Computed values

Formula & Case & Functional & Remark & Result \\
\hline
m-zirconium oxide & $\mathrm{Cu_{Zr}}$ center, charge -3, atom: O with 3 Zr at 2.05 to 2.17 Å, 3.1 Å from the defect & PBEsol ΔSCF on r²SCAN geometries & such values missed their lab check & core-level O 1s binding-energy shift (relative to the same site in the perfect crystal) -1.18 eV; core-level O 1s binding-energy shift (relative to the mean over O's sites in the perfect crystal) -0.95 eV \\
hydroxylated monoclinic HfO2(-111), with 2.3 terminal OH and 2.3 bridging OH per nm² & O atom (in C6H15O3Si; bonded to C and Si) of the adsorbed product of the step O-H* + Si(OEt)4 → O-Si(OEt)3* + EtOH, coverage 0.76 per nm² & HSE06 ΔSCF on r²SCAN+rVV10 geometries & not checked against measurements; the product may have lower forms & core-level O 1s binding-energy shift (relative to O bonded to C and Si in gaseous Si(OEt)4) -1.14 eV \\
am-InGaZnO$_{4}$ & O atom (of those within 4 Å) whose 1s level changes most at interstitial H (charge -1) & HSE06 ΔSCF on r²SCAN geometries & not checked against measurements; a learned potential made the glass; without the cell's charged background, about 0.2 eV higher per unit of positive charge; some sites aren't minima in HSE06; some sites include a lasting rearrangement of the glass; most sites probably have a lower form & core-level O 1s binding-energy shift (relative to its element's mean in the defect-free film, mean over 63 sites) -0.33 eV; core-level O 1s binding-energy shift (relative to its element's mean in the defect-free film, lowest of 63 sites) -1.24 eV; core-level O 1s binding-energy shift (relative to its element's mean in the defect-free film, highest of 63 sites) 0.85 eV; core-level O 1s binding-energy shift (relative to its element's mean in the defect-free film, mean over the 3 sites where it's bonded to 2 Ga and 1 Zn) -0.33 eV; core-level O 1s binding-energy shift (relative to its element's mean in the defect-free film, mean over the 4 sites where it's bonded to 1 Ga and 2 Zn) -0.48 eV; core-level O 1s binding-energy shift (relative to its element's mean in the defect-free film, mean over the 8 sites where it's bonded to 2 In and 1 Ga) -0.63 eV \\
amorphous indium gallium zinc oxide with an atomic ratio of In:Ga:Zn = 1:1:4 & O atom (neighbours Zn at 1.97 Å (which has 4 O), Zn at 1.99 Å (4 O), Zn at 2.01 Å (4 O), Zn at 2.03 Å (4 O)), pristine, quenched model 3 & HSE06 ΔSCF on r²SCAN geometries & not checked against measurements; a learned potential made the glass & core-level O 1s binding-energy shift (relative to its element's mean in the defect-free film) -0.52 eV \\
low quartz (silicon(IV) oxide) & $\mathrm{Al_{Si}}$–$\mathrm{F_{O}}$ complex, charge 0, atom: O with 1 Si at 1.59 Å and 1 Al at 1.70 Å, 1.7 Å from the defect & HSE06 ΔSCF on r²SCAN geometries & such values missed their lab check & core-level O 1s binding-energy shift (relative to the perfect crystal) -1.02 eV \\
wurtzite zinc monoxide & $\mathrm{Sn_{Zn}}$–$\mathrm{V_{O}}$ complex, charge +2, atom: O with 3 Zn at 2.03 to 2.04 Å and 1 Sn at 2.06 Å, 2.1 Å from the defect & HSE06 ΔSCF on r²SCAN geometries & such values missed their lab check & core-level O 1s binding-energy shift (relative to the perfect crystal) 1.22 eV \\
amorphous Al2O3 on amorphous InGaZn4O7 & O atom (bonded to 1 H at 0.97 Å and 2 Al at 1.83 to 1.91 Å; bonded to the added H; 2.6 Å into the amorphous Al2O3 from the interface) at an O vacancy with added 2 H (charge +2; 1.2 Å into the amorphous Al2O3 from the interface) in a stack & HSE06 ΔSCF & atoms' shifts narrowly missed their lab check; one small model of the interface; includes a wider rearrangement of the stack; includes this model's interface dipole & core-level O 1s binding-energy shift (relative to the mean line inside the amorphous InGaZn4O7 without the defect) 2.50 eV \\
amorphous In-Zn-O with In:Zn = 1:5 & O atom (neighbours Zn at 1.94 Å (which has 4 O), In at 2.10 Å (5 O), In at 2.16 Å (5 O), Zn at 2.21 Å (4 O); 2.56 Å from the defect) at interstitial H (charge -1; as H on metal; nearest metals Zn at 1.6 Å, In at 2.1 Å, Zn at 2.6 Å, Zn at 3.2 Å and Zn at 3.2 Å) & r²SCAN ΔSCF & not checked against measurements; a learned potential made the glass; usually not the lowest form at this charge; without the cell's charged background, about 0.2 eV higher per unit of positive charge & core-level O 1s binding-energy shift (relative to its element's mean in the defect-free film) 0.10 eV \\
SiO$_{2}$-covered Si(110) & O atom (bonded to 2 Si at 1.62 to 1.63 Å with an angle of 146°; 5.5 Å into the amorphous SiO2 from the interface) in a stack & r²SCAN ΔSCF on HSE06 geometries & atoms' shifts narrowly missed their lab check; one small model of the interface & core-level O 1s binding-energy shift (relative to the mean line inside the amorphous SiO2) 0.14 eV \\
monoclinic HfO2(010) between TiN(001) electrodes & O atom (bonded to 1 Hf at 1.94 Å, 1 Ti at 2.00 Å and 1 Y at 2.10 Å; bonded to the added Y; 1.9 Å into the monoclinic HfO2(010) from the electrode's outer plane) at Y on Hf's site (2.8 Å into the monoclinic HfO2(010) from the electrode's outer plane) in a stack & r²SCAN ΔSCF & atoms' shifts narrowly missed their lab check; one small model of the interface; the stack has a lower, rebuilt form & core-level O 1s binding-energy shift (relative to the same atom without the defect) -0.57 eV \\
monoclinic HfO$_{2}$(001) slab supported on non-crystalline SiO$_{2}$ & O atom (bonded to 3 Si at 1.82 to 1.83 Å; 5.0 Å from the defect's centre; 3.3 Å into the amorphous SiO2 from the interface) at an O vacancy (charge +2; 0.5 Å into the monoclinic HfO2 from the interface) in a stack & r²SCAN ΔSCF on HSE06 geometries & atoms' shifts narrowly missed their lab check; one small model of the interface; atoms move off their sites; includes this model's interface dipole; not converged with the cell's size & core-level O 1s binding-energy shift (relative to the mean line inside the monoclinic HfO2 without the defect) 4.46 eV \\
HfO$_{2}$-covered GaN(0001) & O atom (bonded to 2 Hf at 1.95 to 2.05 Å with an angle of 103°; 1.8 Å into the amorphous HfO2 from the interface at the N face (000-1) of GaN) in a stack & HSE06 ΔSCF & atoms' shifts narrowly missed their lab check; one small model of the interface & core-level O 1s binding-energy shift (relative to the mean line inside the amorphous HfO2) -0.74 eV \\
amorphous indium gallium zinc oxide with an atomic ratio of In:Ga:Zn = 5:1:3 & O atom (neighbours In at 2.11 Å (which has 5 O), In at 2.15 Å (6 O), In at 2.31 Å (6 O)), pristine, quenched model 1 & r²SCAN ΔSCF & not checked against measurements; a learned potential made the glass & core-level O 1s binding-energy shift (relative to its element's mean in the defect-free film) -0.57 eV \\